Formula; Symmetry; System; Functional; Remark; Result
HCOOH* → CHOH* + O* on Mo(321) precovered with 7.2 Cl/nm²; -; A = 1.11 nm²; harmonic transition-state theory on RPBE//rev-vdW-DF2; "the layer rearranges into a higher form than its reference, and a lower one may exist; the reactant is unbound in this method, so this means little"; "log10(k_1/s⁻¹), forward step, T = 200 °C 8.9; log10(k_1/s⁻¹), forward step, T = 300 °C 9.6; log10(k_1/s⁻¹), forward step, T = 400 °C 10.2"
am-Al2O3 with a surface OH concentration of 7.2 per nm²; -; "C atom (in a molecule with no bond to the surface; bonded to 2 C and F; one of 2 alike) of intact adsorbed hexafluorobutadiene, surface coverage 0.90 nm⁻²"; r2SCAN+rVV10; "one small patch, and a learned potential made the glass; the surface is metastable, as it has a lower form"; "length of the shortest carbon–carbon bond 1.33 angstrom; C-C bond length (max) 1.43 angstrom; length of the C–F bond 1.35 angstrom; vertical distance above the highest heavy atom of the adsorbate-free surface 1.0 angstrom"
monoclinic HfO2; P21/c, No. 14; lanthanum-zirconium pair (La_Hf–Zr_Hf), q = 0, S = 1/2, approximately C1 symmetry; HSE; -; "N↑ − N↓ summed over all Hf atoms -0.03 electrons; N↑ − N↓ summed over all La atoms 0.02 electrons; N↑ − N↓ summed over all O atoms 1.00 electrons; N↑ − N↓ summed over all Zr atoms 0.00 electrons"
hydroxylated wurtzite ZnO(0001) with a bridging OH density of 5.6 × 10¹⁴ cm⁻²; -; "surface Zn atom (bonded to 3 O, and to N of the adsorbate; 1.3 Å below the adsorbate-free surface's top heavy atom) beside intact adsorbed trisilylamine, surface coverage 0.92 nm⁻²"; r2SCAN ΔSCF on r2SCAN+rVV10 geometries; "its lab check passed, but had no case like this; the slab has an unscreened polarization field; the slab's own field lowers the top's lines by roughly 0.2 eV against the substrate's; its calibration, in a metal, may not carry over; at best metastable, as a reacted form is lower; a bond of the surface opens"; Zn 2p3/2 core-level binding energy (CLBE, from the surface's pre-adsorption vacuum level, aligned to one measured peak) 1024.52 eV
interstitial H near the interface of orthorhombic HfO2(100) on amorphous Al2O3; -; 3.5 Å into the amorphous Al2O3 from interface 1, bonded to 1 O at charge +1, bonded to 2 Al at charge -1, Fermi level at the VBM of orthorhombic HfO2, against H2 molecules; HISS; "one site in one model; its depth differs with its charge; not checked against measurements"; formation energy, charge state +1 -3.87 eV
clean InP(110) surface; -; "F atom (bonded to 2 In of the surface; one of 2 alike) of reacted ClF3 (split into Cl (on In and P), 2 × F (on In) and F (on P)), surface coverage 0.68 nm⁻²"; PBEsol ΔSCF on r2SCAN+rVV10 geometries; "not checked against measurements; other products may be lower"; core-level F 1s binding-energy shift relative to F bonded to Cl in gaseous ClF3, a mean over 3 such atoms -4.27 eV
CMo2; Pbcn, No. 60; ζ-Fe2N structure type, a < c < b setting, uniaxial tensile stress along [010] with all other stress components relaxed to zero; r²SCAN; past the first instability in r2SCAN; "ε_trans (⊥ load, ⊥ [100]) at ε_axial = +12.5% -2.1 %; ε_trans (⊥ load, ⊥ [100]) at ε_axial = +15% -2.6 %; ε_trans (⊥ load, ⊥ [100]) at ε_axial = +17.5% -3.1 %; ε_trans (⊥ load, ⊥ [100]) at ε_axial = +20% -3.8 %"
the reaction H2O* → OH* + H* on Rh(211) precovered with 1.7 hfac per nm²; -; 1.78 nm² cell, hfac: hexafluoroacetylacetonate; harmonic transition-state theory on rev-vdW-DF2; "this method missed its lab check on clean surfaces' barriers; the layer has a lower arrangement that the search missed; counts from the reactant's rearranged layer; the search may have missed a lower arrangement of the layer; any barrier to entering the layer is left out"; log10 of the reactive sticking coefficient at 300 °C, neglecting site blocking by the layer -2.4